Simulation summary

formula	symmetry	functional	near-Fermi-level density of states (DOS, window half-width ≈ 0.2 eV) [states/eV per atom]
RuWN	P4/nmm	r2SCAN	0.683